Calculated properties

When tetragonal ordered HgSe0.5S0.5 [P-4m2] (1 + 1 superlattice) is calculated with Stillinger-Weber (force field), the Voigt–Reuss–Hill shear modulus is 21.27 GPa, the E_VRH is 56.99 GPa, the Poisson's ratio from the Hill-averaged bulk and shear moduli is 0.340, the polycrystalline longitudinal elastic wave velocity v_l is 3.311 km s⁻¹, the aggregate shear-wave velocity V_S is 1.631 km s⁻¹ and the elastic-constant Debye temperature T_D is 182.6 K.

We ran MACE-MPA-0 (machine-learned potential) on KRbGd2Se2S2 [P2/m] (1 + 1 superlattice) and found that its Voigt–Reuss–Hill shear modulus is 22.45 GPa, its E_VRH is 55.32 GPa, its highest phonon frequency at q = 0 for the cell used in the calculation is 224.5 cm⁻¹, its Poisson's ratio from the Hill-averaged bulk and shear moduli is 0.232, its polycrystalline longitudinal elastic wave velocity v_l is 3.731 km s⁻¹ and its aggregate shear-wave velocity V_S is 2.203 km s⁻¹.

When monoclinic Sc3Hf [P21/m] is calculated with PET-OMAD-S (machine-learned potential), the Voigt–Reuss–Hill shear modulus is 29.29 GPa, the E_VRH is 74.96 GPa, the highest phonon frequency at q = 0 for the cell used in the calculation is 201.9 cm⁻¹, the Poisson's ratio from the Hill-averaged bulk and shear moduli is 0.280, the polycrystalline longitudinal elastic wave velocity v_l is 4.106 km s⁻¹ and the aggregate shear-wave velocity V_S is 2.271 km s⁻¹.

When tetragonal Hf2Zr2MnFe3 [P4mm] (2 + 2 superlattice) is calculated with MACE-MPA-0 (machine-learned potential), the Voigt–Reuss–Hill shear modulus is 71.55 GPa, the E_VRH is 183.2 GPa, the highest phonon frequency at q = 0 for the cell used in the calculation is 249.3 cm⁻¹, the Poisson's ratio from the Hill-averaged bulk and shear moduli is 0.281, the polycrystalline longitudinal elastic wave velocity v_l is 4.843 km s⁻¹ and the aggregate shear-wave velocity V_S is 2.674 km s⁻¹.